Computed values

## Cr₂Co₅Ni [I4/mmm, no. 139]
PBEsol+DMFT results
maximum long-time d-shell magnetic moment in the paramagnetic phase: 0.785 μB
instantaneous d-shell moment (maximum over sites): 2.193 μB
effective mass enhancement: 1.686

## Ge-I, substitutional molybdenum atom, 1 out of 54
DFT-LDA results
total spin moment per cell: 1.965 μB
maximum local spin moment: 1.439 μB